Hf3Mn2Ga (space group P4/mmm) by r²SCAN -> real part of the dielectric constant at a wavelength of 633 nm 16, imaginary part of the dielectric function at 633 nm 27
Sr2PtCu3Ga4 (space group P-4m2) by r²SCAN -> real part of the dielectric constant at a wavelength of 633 nm -15, imaginary part of the dielectric function at 633 nm 13
TiRhPt3 (space group C2/m) by r²SCAN -> real part of the dielectric constant at a wavelength of 633 nm 2.0, imaginary part of the dielectric function at 633 nm 37
HoRu2Ge2 (space group I4/mmm) by r²SCAN -> real part of the dielectric constant at a wavelength of 633 nm 5.4, imaginary part of the dielectric function at 633 nm 16
CaMgIr4 (space group F-43m) by r²SCAN -> real part of the dielectric constant at a wavelength of 633 nm -16, imaginary part of the dielectric function at 633 nm 41
BaAu2Ga2Sn (space group P-3m1) by r²SCAN -> real part of the dielectric constant at a wavelength of 633 nm -10, imaginary part of the dielectric function at 633 nm 15
V6AlP (space group Pm-3) by r²SCAN -> real part of the dielectric constant at a wavelength of 633 nm 0.65, imaginary part of the dielectric function at 633 nm 31
Sr2GaGeAs (space group P21/m) by r2SCAN+rVV10 -> real part of the dielectric constant at a wavelength of 633 nm 7.9, imaginary part of the dielectric function at 633 nm 9.7